Calculated properties

Formula & Space group & Case & Method & Remark & Result \\
\hline
ScTaFe4 & F-43m & neutral N interstitial, 24-atom cell, from the pure elements & HSE & doubtful: it includes the strain energy of another functional's geometry & energy of formation 0.66 eV \\
In$_{3}$AlN$_{2}$P$_{2}$ & Pmm2 & neutral P$_{\mathrm{Al}}$, 32-atom cell, from the pure elements & r²SCAN & - & energy of formation 1.76 eV \\
La3GeS2 & Immm & - & r²SCAN+SOC & - & V/N 27.5 Å³ per atom \\
PdAuIn$_{4}$(1 0 1) surface & P4/mmm & 7.4 Å film & r²SCAN+D3(BJ)-ATM & - & γ$_{surf}$ 0.87 J/m2 \\
Co2Pt & C2/m & (100) surface, 15.4 Å film & BLYP & - & magnetization M 1.29 μB per atom \\
ZrTi$_{4}$Se$_{10}$ & P$\bar{3}$m1 & neutral v$_{\mathrm{Ti}}$ (site 2 of 2), 45-atom cell & HSEsol & - & N(E) within ~0.4 eV of E$_{F}$ 0.212 states/eV per atom \\
NaCuZr2F11 & P-1 & neutral F vacancy (site 5 of 6), 30-atom cell & r²SCAN & doubtful & total spin magnetic moment of the cell 0.003 μB; maximum spin magnetic moment on a single atom 0.449 μB \\
Fe$_{5}$GaAl$_{4}$(1 0 1) surface & P4/mmm & 8.4 Å film & MACE-MPA-0 (machine-learned potential) & - & γ$_{surf}$ 1.94 J/m2 \\
rock-salt YP & Fm-3m & neutral Y interstitial, 32-atom cell & MS1 & - & N(E) within ~0.4 eV of E$_{F}$ 0.213 states/eV per atom \\
Zr2ZnAl & I4/mmm & (100) surface, 8.6 Å film & r²SCAN & - & γ$_{surf}$ 1.66 J/m2 \\
LiCl & F$\bar{4}$3m & Pb$_{\mathrm{Li}}$, 1 in 27 & r²SCAN+rVV10 & - & ΔE$_{sub}$ 4.98 eV \\
Na$_{2}$NiO$_{2}$ & Immm & Al$_{\mathrm{Ni}}$, under -0.5% of biaxial strain in the (100) plane (on the ordered crystal's own axes), 14.3% Al & LDA & - & total spin magnetic moment of the cell 0.997 μB; maximum spin magnetic moment on a single atom 0.295 μB \\
Ti$_{4}$CuSi$_{4}$(0 1 0) surface & C2/m & 7.2 Å film & LDA & doubtful: it includes the strain energy of another functional's geometry & γ$_{surf}$ 2.83 J/m2 \\
Sc$_{3}$Co$_{2}$Al$_{4}$ & P$\bar{6}$ & Sn$_{\mathrm{Al}}$ (8-fold site), 1 in 12 & HSE & - & N(E) within ~0.4 eV of E$_{F}$ 0.276 states/eV per atom; spin polarization P close to the Fermi level -5.35 %; total spin magnetic moment of the cell 2.649 μB; maximum spin magnetic moment on a single atom 1.270 μB \\
AgSnSb & F$\bar{4}$3m & neutral v$_{\mathrm{Sb}}$, 24-atom cell & HSE & - & calculated energy gap between occupied and unoccupied states 0.000 eV \\
B$_{5}$P$_{2}$As$_{2}$Sb & R3m & Bi$_{\mathrm{As}}$ (site 2 of 2), 1 in 6 & OFR2 & - & ΔE$_{sub}$ 2.22 eV \\